DFT results

At the harmonic transition-state theory on rev-vdW-DF2 level, the reaction Si2Cl6* → 2 SiCl3* on Si-terminated Mo3Si(110) precovered with 3.0 CO per nm² (1.35 nm² cell) (remark: this method missed its lab check on clean surfaces' barriers; any barrier to entering the layer is left out; DFT didn't follow the whole path; may be too fast, as any rise to the separated fragments isn't counted) shows a log10 of the reactive uptake coefficient at 300 °C, excluding site blocking by the layer of -3.6.

According to harmonic transition-state theory on RPBE//rev-vdW-DF2, MoF6(ads) → MoF5(ads) + F(ads) on Mo(110) at an Al precoverage of 14.3 nm⁻² (1.12 nm² cell) (remark: the saddle is mainly another motion than the bond's breaking; may be too fast, as any rise to the separated fragments isn't counted) has a log₁₀ of the surface reaction probability per collision from the gas phase at 300 °C of 0.0.